Simulation summary

Within PBEsol, a P substitutional on Te (site 2 of 5) in Cd2Pb5Se2Te5 [Cm] (1 in 15) is found to have a substitutional energy of 1.2 eV. A Bi substitutional on Cu in CuCNS [P63mc] (1 in 8) was studied in HSE06 (remark: doubtful: it includes the strain energy of another functional's geometry), where its substitutional energy equals 2.7 eV.